{"compound": "B1 N1", "space_group": "F4̄3m", "system": "vacancy-hydrogen pair (Vac_{B}–Hᵢ), charge -1, spin 1/2, about Cs symmetry, nucleus: B with 4 N at 1.53 to 1.58 Å, 1.53 Å from the atom with the most spin, mean of 2 alike", "method": "PBEsol on HSE06 geometries", "isotropic ¹¹B hyperfine coupling constant [MHz]": -10.9, "¹¹B anisotropic hyperfine constant b (A∥ = a + 2b) [MHz]": 2.17, "¹¹B quadrupolar coupling constant CQ [MHz]": 0.42, "local spin population from Voronoi analysis [electrons]": 0.001}